Within r2SCAN, the Σ75 (7-51)[11-2] symmetric tilt grain boundary in diamond-cubic Si (remark: from thin grains and few k-points, so it can be tenths of an eV off) is found to have a calculated energy gap E_g of 1.02 eV.
An ordered alloy formed by replacing 1 out of every 6 Al atoms with Ga in Al1 N1 (space group P63mc) (wurtzite structure, neutral Al5GaN6 cell of symmetry P31m, in tension along [0001], other stresses relaxed) was studied in r2SCAN (remark: on a k-mesh that may miss the band edges), where its calculated E_g at a tensile strain of 0% (highest filled to lowest empty state, 0 if the impurity supplies carriers) equals 4.43 eV, its calculated E_g at a tensile strain of 1% (highest filled to lowest empty state, 0 if the impurity supplies carriers) equals 4.43 eV, its calculated E_g at a tensile strain of 2.5% (highest filled to lowest empty state, 0 if the impurity supplies carriers) equals 4.29 eV, its calculated E_g at a tensile strain of 5% (highest filled to lowest empty state, 0 if the impurity supplies carriers) equals 3.98 eV, its calculated E_g at a tensile strain of 7.5% (highest filled to lowest empty state, 0 if the impurity supplies carriers) equals 3.64 eV and its calculated E_g at a tensile strain of 10% (highest filled to lowest empty state, 0 if the impurity supplies carriers) equals 3.28 eV.
Ge (space group Fd-3m) (in biaxial tension in (100), equal strains in the plane, free along its normal) was studied in r2SCAN (remark: on a k-mesh that may miss the band edges), where its calculated band gap at 19% biaxial strain equals 0.00 eV and its calculated band gap at 20% biaxial strain equals 0.00 eV.
Within HSE06 on r²SCAN geometries, C (space group Fd-3m) (in tension along [100], other stresses relaxed) (remark: on a coarse k-mesh that may miss the band edges) is found to have a bandgap at the r2SCAN peak stress of 0.90 eV.